formula & symmetry & case & method & remark & result \\
\hline
Al$_{3}$PAs$_{2}$ & Cmc2$_{1}$ & - & DFT-PBEsol & without LO-TO splitting & top optical phonon 421 cm⁻¹ \\
SrMgPdSi$_{2}$ & I-4m2 & point defect $\mathrm{Pt_{Pd}}$, site fraction 1/5 & DFT-r2SCAN & - & lattice constant a 4.268 Å; lattice constant c 10.81 Å; mean distance from the doped site to its 4 nearest neighbours 2.567 Å; change in volume per atom -0.418 % \\